DFT results

We ran LDA on tetragonal Hf0.5Zr0.5O2:Ge (P42/nmc, Ge at 18.8% of cations) (0 GPa, Hf13Zr13Ge6O64 quasirandom supercell, single configuration) (remark: the same calculation in r2SCAN+rVV10 missed its lab check; the tetragonal cell is distorted, and is tetragonal only on average) and found that its tr(ε^S)/3 (static, relative) is 32.7, its lowest principal low-frequency permittivity at constant strain, electronic plus ionic is 18.7, its intermediate principal value of the clamped static dielectric tensor is 32.5 and its largest principal static dielectric constant at fixed strain is 46.9. When the tetragonal (P42/nmc) phase of Hf0.5Zr0.5O2 doped with Ba on 9.38% of cation sites, with 4.69% of the O sites vacant for charge compensation (0 GPa, Zr15Hf14Ba3O61 quasirandom supercell, single configuration) is calculated with r2SCAN+rVV10 (remark: this method missed its lab check; the tetragonal cell is distorted, and is tetragonal only on average), the tr(ε^S)/3 (static, relative) is 29.6, the lowest principal low-frequency permittivity at constant strain, electronic plus ionic is 25.8, the intermediate principal value of the clamped static dielectric tensor is 30.3 and the largest principal static dielectric constant at fixed strain is 32.7. We ran LDA on monoclinic HfO2, space group P21/c, doped with strontium (3.12% of cation sites) and containing 1.56% compensating oxygen vacancies (film constrained in plane to the (111) net of the polar phase, biaxially strained by +2%, own lowest-energy orientation, alloy modeled by one Hf31SrO63 SQS) (remark: not checked against measurements) and found that its tr(ε^S)/3 (static, relative) is 18.4, its zero-frequency out-of-plane permittivity, strain-clamped, with long axis roughly 55° and twofold axis roughly 55° from the film normal and the normal in the obtuse monoclinic angle is 19.4, its average high-frequency dielectric constant ε_∞ is 5.08, its lowest principal low-frequency permittivity at constant strain, electronic plus ionic is 15.6, its intermediate principal value of the clamped static dielectric tensor is 19.5 and its largest principal static dielectric constant at fixed strain is 20.1. When monoclinic (P21/c) HfO2 (clamped to the polar phase's (001) plane at +2% biaxial strain, in its own lowest orientation) is calculated with PBEsol (remark: not checked against measurements), the tr(ε^S)/3 (static, relative) is 18.2, the out-of-plane static dielectric constant at constant strain, long and twofold axes lying in the film plane is 20.9, the average high-frequency dielectric constant ε_∞ is 4.93, the lowest principal low-frequency permittivity at constant strain, electronic plus ionic is 15.2, the intermediate principal value of the clamped static dielectric tensor is 18.3 and the largest principal static dielectric constant at fixed strain is 21.0. We ran r2SCAN+rVV10 on monoclinic (P21/c) ZrO2 with Al on 6.25% of the cation sites and compensating vacancies on 1.56% of the O sites (clamped to the polar phase's (001) plane at -3% biaxial strain, in its own lowest orientation, one quasi-random Zr30Al2O63 cell) (remark: not checked against measurements) and found that its tr(ε^S)/3 (static, relative) is 18.7, its static κ normal to the film at fixed strain, long axis out-of-plane, 2-fold axis in-plane is 15.9, its average high-frequency dielectric constant ε_∞ is 4.81, its lowest principal low-frequency permittivity at constant strain, electronic plus ionic is 15.5, its intermediate principal value of the clamped static dielectric tensor is 19.4 and its largest principal static dielectric constant at fixed strain is 21.2. When monoclinic (P21/c) Hf0.5Zr0.5O2 with Gd on 6.25% of the cation sites and compensating vacancies on 1.56% of the O sites (clamped to the polar phase's (001) plane at -1% biaxial strain, in its own lowest orientation, one quasi-random Hf15Zr15Gd2O63 cell) is calculated with r2SCAN+rVV10 (remark: not checked against measurements), the tr(ε^S)/3 (static, relative) is 17.7, the static κ normal to the film at fixed strain, long axis out-of-plane, 2-fold axis in-plane is 15.4, the average high-frequency dielectric constant ε_∞ is 4.69, the lowest principal low-frequency permittivity at constant strain, electronic plus ionic is 15.1, the intermediate principal value of the clamped static dielectric tensor is 18.7 and the largest principal static dielectric constant at fixed strain is 19.4. We ran r2SCAN+rVV10 with PBEsol's Born charges and ε∞ on TiO2 in the rutile structure with Al on 1 of the Ti sites and H on 1 of the interstitial sites in 8 formula units (single-domain (001) film at 0 K, biaxial strain of -2%, lowest-energy atomic arrangement found, space group P1, ideal rutile basis with a ≤ b, constant-strain values) (remark: this method missed its lab check; undoped rutile TiO2 comes out much too soft) and found that its orientationally averaged static dielectric constant is 98.1, its static dielectric constant ε_s normal to the film plane is 105, its static dielectric constant along a is 84.1, its static dielectric tensor component ε_bb is 105 and its static permittivity parallel to the c axis is 105. When tetragonal (P42/nmc) HfO2 with Sn on 6.25% of the cation sites and uncompensated vacancies on 1.56% of the O sites (stress-free, one quasi-random Hf30Sn2O63 cell) is calculated with r²SCAN (remark: the same calculation in r2SCAN+rVV10 missed its lab check; the tetragonal cell is distorted, and is tetragonal only on average), the tr(ε^S)/3 (static, relative) is 41.9, the lowest principal low-frequency permittivity at constant strain, electronic plus ionic is 18.9, the intermediate principal value of the clamped static dielectric tensor is 47.5 and the largest principal static dielectric constant at fixed strain is 59.3. When polar orthorhombic (Pca21) ZrO2 with Dy on 6.25% of the cation sites and compensating vacancies on 1.56% of the O sites (stress-free, one quasi-random Zr30Dy2O63 cell) is calculated with PBEsol, the tr(ε^S)/3 (static, relative) is 26.6, the ε_11^S (static, a = long axis) is 22.4, the ε_22(0), electronic plus ionic, at fixed strain is 28.4 and the static dielectric constant parallel to the polarization axis c at constant strain is 29.1. When polar o-Hf0.5Zr0.5O2 with 9.38% of the cations replaced by Ni and 4.69% of the O sites left vacant as compensation (0 GPa, Zr15Hf14Ni3O61 quasirandom supercell, single configuration) is calculated with HSE06, the tr(ε^S)/3 (static, relative) is 22.9, the ε_11^S (static, a = long axis) is 19.1, the ε_22(0), electronic plus ionic, at fixed strain is 23.6 and the static dielectric constant parallel to the polarization axis c at constant strain is 25.9. We ran r²SCAN on tetragonal (P42/nmc) Hf0.5Zr0.5O2 with Ge on 6.25% of the cation sites (stress-free, one quasi-random Hf15Zr15Ge2O64 cell) (remark: the same calculation in r2SCAN+rVV10 missed its lab check; the cell is held, and may deform if free; functionals disagree widely) and found that its tr(ε^S)/3 (static, relative) is 80.1, its lowest principal low-frequency permittivity at constant strain, electronic plus ionic is 18.5, its intermediate principal value of the clamped static dielectric tensor is 66.4 and its largest principal static dielectric constant at fixed strain is 155.4. When SrTiO3 (perovskite) ((111) film at +2% biaxial strain, space group Cc, pseudocubic axes a ≤ b ≤ c, single domain at 0 K and fixed strain) is calculated with r2SCAN+rVV10 with PBEsol's Born charges and ε∞ (remark: this method missed its lab check; functionals disagree over twofold along one direction; functionals give different space groups; the cell is polar, so this may be a frozen ferroelectric's response; omits the quantum motion that keeps real SrTiO3 non-polar), the orientationally averaged static dielectric constant is 136, the static dielectric constant ε_s normal to the film plane is 97.9, the static dielectric constant along a is 85.7, the static dielectric tensor component ε_bb is 157 and the static permittivity parallel to the c axis is 166. When rutile-type TiO2 with 1 Ge substituted for Ti per 8 formula units ((101) film coherently strained to MoO2, space group P1, axes of the ideal rutile cell, single domain at 0 K and constant strain) is calculated with LDA (remark: the same calculation in r2SCAN+rVV10 missed its lab check; the cell is polar, so this may be a frozen ferroelectric's response; undoped rutile TiO2 comes out much too soft), the orientationally averaged static dielectric constant is 136, the static dielectric constant ε_s normal to the film plane is 106, the static dielectric constant along a is 110, the static dielectric tensor component ε_bb is 128 and the static permittivity parallel to the c axis is 169. When the 4-formula-unit SrTiO3 perovskite supercell with 1 Ba substituted for Sr ((110) film at +2% biaxial strain, space group Pm, pseudocubic axes a ≤ b, single domain at 0 K and fixed strain) is calculated with LDA (remark: the same calculation in r2SCAN+rVV10 missed its lab check; a very soft mode makes the permittivity uncertain normal to the film; for one orientation of the dopants; the cell is polar, so this may be a frozen ferroelectric's response; omits the quantum motion that keeps real SrTiO3 non-polar), the orientationally averaged static dielectric constant is 165, the static dielectric constant ε_s normal to the film plane is 178, the static dielectric constant along a is 213, the static dielectric tensor component ε_bb is 213 and the static permittivity parallel to the c axis is 68.9. We ran LDA on the rutile phase of TiO2 ((001) thin film under 50% of the strain needed to match the RhO2 lattice, space group P42/mnm, parent rutile axes a ≤ b, single-domain state at 0 K, strain held fixed) (remark: the same calculation in r2SCAN+rVV10 missed its lab check; functionals disagree over twofold along one direction; undoped rutile TiO2 comes out much too soft) and found that its orientationally averaged static dielectric constant is 183, its static dielectric constant ε_s normal to the film plane is 242, its static dielectric constant along a is 154, its static dielectric tensor component ε_bb is 154 and its static permittivity parallel to the c axis is 242. When polar orthorhombic (Pca21) Hf0.5Zr0.5O2 with uncompensated vacancies on 1.56% of the O sites ((111) film at -2% biaxial strain, one quasi-random Hf16Zr16O63 cell) is calculated with LDA (remark: not checked against measurements), the tr(ε^S)/3 (static, relative) is 21.8, the ε_⊥ (static, normal to the film plane, fixed strain) is 23.1, the average high-frequency dielectric constant ε_∞ is 5.58, the ε_11^S (static, a = long axis) is 19.3, the ε_22(0), electronic plus ionic, at fixed strain is 23.5 and the static dielectric constant parallel to the polarization axis c at constant strain is 22.7.